Calculated properties

We ran rVV10 on bromine substituting for selenium (Br_Se) (3-fold site) in Sb₆Se₄Te₅ (C2/m) (1 in 12) and found that its substitution energy E_sub is -0.5 eV.
When palladium substituting for platinum (Pd_Pt) in PtNi₃CuAl₃ (P4mm) (1 in 4) is calculated with DFT (r2SCAN), the substitution energy E_sub is 0.2 eV.
When indium substituting for molybdenum (In_Mo) in Cs₂MoBr₆ (Fm3̄m) (1 in 4) is calculated with DFT (PBEsol), the substitution energy E_sub is -0.8 eV.
When lead substituting for zirconium (Pb_Zr) (15-fold site) in Zr₃AlS (Cmcm) (1 in 18) is calculated with vdW-DF-cx (remark: doubtful: it includes the strain energy of another functional's geometry), the substitution energy E_sub is 2.2 eV.
When cobalt substituting for platinum (Co_Pt) (site 1 of 3) in Sr₂Pt₄Zn₃Ga (C222) (1 in 12) is calculated with PET-OMat-S (machine-learned potential), the substitution energy E_sub is 1.9 eV.
We ran PET-OMat-S (machine-learned potential) on indium substituting for germanium (In_Ge) in A15 Mo₃Ge (1 in 8) and found that its substitution energy E_sub is 1.5 eV.
We ran MACE-MPA-0 (machine-learned potential) on sulfur substituting for carbon (S_C) in Nb₂AlC MAX phase (P6₃/mmc) (1 in 8) and found that its substitution energy E_sub is 1.3 eV.
When chromium substituting for iron (Cr_Fe) in InFeF₃ (Pm3̄m) (1 in 7) is calculated with DFT (PBEsol), the substitution energy E_sub is -0.9 eV.
We ran DFT (PBEsol) on sulfur substituting for phosphorus (S_P) (3-fold site) in WNiP (P31m) (1 in 9) and found that its substitution energy E_sub is 1.7 eV.
When magnesium substituting for indium (Mg_In) in Ta₃In (Pm3̄n) (1 in 8) is calculated with MACE-MPA-0 (machine-learned potential), the substitution energy E_sub is 0.4 eV.
We ran MACE-MPA-0 (machine-learned potential) on cadmium substituting for indium (Cd_In) in ordered In₀.₄Al₀.₆P (C2) (1 in 6) and found that its substitution energy E_sub is 0.3 eV.
When sodium substituting for magnesium (Na_Mg) in MgVO₃ (Cmcm) (1 in 6) is calculated with r2SCAN+D3(BJ)-ATM, the substitution energy E_sub is 2.2 eV.
When mercury substituting for indium (Hg_In) (site 1 of 2) in MgIn₂Se₄ (I4̄) (1 in 10) is calculated with hybrid DFT (HSE06) (remark: doubtful: it includes the strain energy of another functional's geometry), the substitution energy E_sub is 2.5 eV.
When tungsten substituting for zirconium (W_Zr) (site 1 of 4) in HfZr₄MoN₆ (P3m1) (1 in 16) is calculated with DFT (PBEsol), the substitution energy E_sub is 2.7 eV.
When In substituting for Ga (site 1 of 2) in Zn3Ga2Ge3N8 (Cmm2) (1 in 4) is calculated with DFT (PBEsol), the substitution energy E_sub is 1.6 eV.
We ran PET-OMat-S (machine-learned potential) on magnesium substituting for titanium (Mg_Ti) (site 1 of 3) in Ti₄CoCu₃ (P4mm) (1 in 16) and found that its substitution energy E_sub is 1.3 eV.